Calculated properties

At the HSE06 on r2SCAN geometries level, an O atom (bonded to 1 In, 1 Ga and 1 Zn; 2.83 Å from the defect) at an O vacancy holding one H (charge +1; as H on metal; the missing O was bonded to 2 In, 1 Ga and 1 Zn; nearest metals Ga at 1.7 Å, In at 2.4 Å, Zn at 2.6 Å, In at 2.8 Å and Zn at 3.2 Å) in amorphous InGaZnO4 (remark: such values missed their lab check; a learned potential made the glass) shows a ¹⁷O quadrupolar coupling constant C_Q of 5.32 MHz.
According to r2SCAN+rVV10, the band of the rock of CH3 bonded to Si (mixed with the bend of OH bonded to Si; antisymmetric Si-C stretch of CH3 bonded to Si; the highest in wavenumber of 3 such; 11 modes per cell) on amorphous SiO2 with 2.1 OSiMe3 and 2.1 OH per nm² (1.5 nm² cell) (remark: not checked against measurements; one small patch, and a learned potential made the glass) has a surface-normal component of the infrared intensity per cell of 210 km/mol.
According to transition-state theory on rev-vdW-DF2//r2SCAN+rVV10, the reaction SnCl4 → SnCl3* + Cl* on Si(100)-(2×1) with H-Si-Si-H surface dimers (one H per dimer atom) (1.18 nm² cell, gas at 10 Pa) (remark: this method missed its lab check on sticking probabilities; with estimated vibrations) has a log10 of the net rate per site in s⁻¹ at 150 °C, for this reaction in the absence of competing ones of -14.8, a log10 of the net rate per site in s⁻¹ at 250 °C, for this reaction in the absence of competing ones of -11.9, a log10 of the net rate per site in s⁻¹ at 350 °C, for this reaction in the absence of competing ones of -9.9 and a log10 of the net rate per site in s⁻¹ at 450 °C, for this reaction in the absence of competing ones of -8.5.
According to RPBE//rev-vdW-DF2, N$_2$/Ru(10$\bar{1}$1) (remark: the same calculation in rev-vdW-DF2 missed its lab check) has an adsorption energy (negative values indicate binding) of -0.08 eV and an E$_f$ (vs. NH$_3$(g), H$_2$(g)) of 1.52 eV.
According to HSE06 (partly with r2SCAN force constants) + T-matrix and Boltzmann transport, interstitial H in α-Al2O3 (R-3c) (charge -1, no free-carrier scattering, averaged over directions) (remark: the same calculation in r2SCAN missed its lab check on dopants that give free carriers; the defect's scattering is probably a little low) has a k$_L$ (300 K, defect conc. 1e17 cm⁻³) of 37.3 W/m·K, a lattice thermal conductivity at 300 K for a defect concentration of 1 × 10¹⁸ cm⁻³ of 37.3 W/m·K, a phonon thermal conductivity at 300 K and a defect density of 1 × 10¹⁹ cm⁻³ of 36.7 W/m·K, a 300 K lattice thermal conductivity at a defect density of 1E20 cm-3 of 32.2 W/m·K and a lattice thermal conductivity at 300 K for a defect concentration of 1 × 10²¹ cm⁻³ of 19.5 W/m·K.
At the HSE06 on r2SCAN geometries level, a Zn atom (neighbours O at 1.92, 1.93, 1.96 and 2.08 Å; nearest metal Zn at 2.78 Å; 3.02 Å from the defect) at interstitial H (charge 0; as H on metal; nearest metals In at 2.2 Å, Ga at 2.7 Å, Ga at 2.9 Å, Zn at 3.0 Å and Zn at 3.0 Å) in amorphous In-Ga-Zn-O (In:Ga:Zn = 1:3:2) (remark: a learned potential made the glass; this form is never the stable one in HSE06) shows a site-projected s spin magnetisation (PAW sphere) of -0.001 electrons, a p-electron spin moment of the atom within its PAW sphere of -0.001 electrons and a d component of the site-projected spin magnetisation (PAW sphere) of 0.000 electrons.
According to LDA on r2SCAN+rVV10 geometries, a substrate-free HfO$_2$ film with a thickness of 8 cation layers, cut parallel to the (110) plane of the polar Pca21 crystal (polar axis c, with 3 HCl taken up on each face per 36 Å² cell) (remark: not checked against measurements; some molecules are loosely bound and turn easily; sensitive to the arrangement of H) has an absolute vacuum-level difference between the two surfaces of 0.18 eV.